Simulation summary

According to DD-PBE0 on HSE06 geometries, a titanium dopant on a gallium site (TiGa) in wurtzite GaN (space group P63mc) (charge 0, spin 1/2, about Cs symmetry, nucleus: Ga with 4 N at 1.94 to 1.96 Å, 3.16 Å from the atom with the most spin, mean of 2 alike) has a quadrupole coupling eQVzz/h of ⁶⁹Ga of -2.91 MHz and a net spin on the atom (in its Voronoi cell) of 0.005 electrons.